Calculated properties

Task: estimate the transition-state theory on HSE06-D3(BJ)//r2SCAN+rVV10 with a CCSD(T) cluster correction result for the etch step (*O)SiF2(CH3) + HF(g) → *OH + SiF3(CH3)(g) (HF breaking the last Si-O back bond) on α-cristobalite SiO2(101) surface with 4.9 single silanols/nm² (1.63 nm² cell) (remark: r2SCAN+rVV10 missed its lab check on barriers).
Answer: log10(r/s⁻¹) for barrier crossing per vacant site from the gas at 1 Torr and 25 °C -12.2, log10(r/s⁻¹) for barrier crossing per vacant site from the gas at 1 Torr and 250 °C -6.1, log10(r/s⁻¹) for barrier crossing per vacant site from the gas at 1 Torr and 600 °C -2.8, base-10 logarithm of the first-order rate constant in s⁻¹ for reaction of the adsorbed reactant at 25 °C -10.6, base-10 logarithm of the first-order rate constant in s⁻¹ for reaction of the adsorbed reactant at 250 °C -1.0 and base-10 logarithm of the first-order rate constant in s⁻¹ for reaction of the adsorbed reactant at 600 °C 4.2

Q: What does transition-state theory on HSE06-D3(BJ)//r2SCAN+rVV10 with a ωB97M-V cluster correction give for the reaction S-H* + TiCl4 → S-TiCl3* + HCl (first ligand exchange) on Ge(100)-(2×1):SH,H with one SH and one H per dimer and the SH groups aligned along one side of the row (1.28 nm² cell) (remark: r2SCAN+rVV10 missed its lab check on barriers)?
A: The log10(rate/s⁻¹) per free site from the gas at 1 Torr, 100 °C is -4.6, the log10(rate/s⁻¹) per free site from the gas at 1 Torr, 200 °C is -3.5, the log10(rate/s⁻¹) per free site from the gas at 1 Torr, 300 °C is -2.8, the log10(rate/s⁻¹) per free site from the gas at 1 Torr, 400 °C is -2.2, the log₁₀ of the first-order rate constant for reaction from the adsorbed state, in s⁻¹, at 100 °C is 0.6 and the log₁₀ of the first-order rate constant for reaction from the adsorbed state, in s⁻¹, at 200 °C is 3.2.

Task: estimate the transition-state theory on HSE06-D3(BJ)//r2SCAN+rVV10 result for the etch step (*N)2(*NH)SiF + HF(g) → (*N)2SiF2···*NH2 (HF adding across the Si-N back bond (to *NH), with a neighbouring group of the surface as the proton's relay) on β-Si3N4(0001) surface with 6.0 NH2 and 6.0 NH groups per nm² (1.50 nm² cell) (remark: r2SCAN+rVV10 missed its lab check on barriers; a higher saddle may lie on the way; other bonds change too).
Answer: log10(rate/s⁻¹) per free site, from the gas at 1 Torr and 250 °C -5.0, log10(rate/s⁻¹) per free site, from the gas at 1 Torr and 600 °C -2.3, log10 of the first-order rate constant in s⁻¹ for reaction of the adsorbed reactant at 25 °C -11.5, log10 of the first-order rate constant in s⁻¹ for reaction of the adsorbed reactant at 250 °C -1.5 and log10 of the first-order rate constant in s⁻¹ for reaction of the adsorbed reactant at 600 °C 3.9